First-principles data

r2SCAN meta-GGA predicts that Si at the Σ3 (112) symmetric tilt boundary with a [1-10] tilt axis in fcc rhodium (Rh-site substitution, solute areal density 1.41 nm⁻²) has a smallest distance between an silicon atom and any rhodium atom of 2.51 Å, a silicon solute charge by Bader partitioning of 0.74 e and an extra boundary-normal displacement of the grains compared with the clean boundary (positive = expansion) of -0.03 Å.